PET-OMat-S (machine-learned potential) predicts that CuGaSnSe4 (space group I-4, #82) (under biaxial strain of -2% in the (001) plane) has an energy relative to the unstrained cell of 3.126 meV/atom and a mean in-plane stress, positive in tension of -0.993 GPa.

r2SCAN meta-GGA predicts that Cr6IrRh (space group Pm-3, #200) (under biaxial strain of -2% in the (001) plane) (remark: doubtful) has an energy relative to the unstrained cell of 16.75 meV/atom.